Compound, Case, Functional, Remark, Core-level Al 2p3/2 binding-energy shift (relative to the substrate's own line) [eV]
clean AlN(10-10) surface, "surface Al atom (bonded to 3 N, and to C of the adsorbate; 0.2 Å above the adsorbate-free surface's top heavy atom) beside reacted AlMe2Cl (split into CH3AlCl (on Al and N) and CH3 (on Al)), coverage 1.08 per nm²", PBEsol ΔSCF on r²SCAN+rVV10 geometries, "its lab check passed, but had no case like this; other products may be lower", 0.06
clean NiAl(110) surface, "surface Al atom (bonded to 6 Ni and 3 Al, and to O of the adsorbate; 0.2 Å above the adsorbate-free surface's top heavy atom; one of 2 alike) beside intact adsorbed Si(OEt)4, coverage 1.08 per nm²", RPBE ΔSCF on r²SCAN+rVV10 geometries, "its lab check passed, but had no case like this; partly dissociated, with a bond stretched by over 18%", 0.36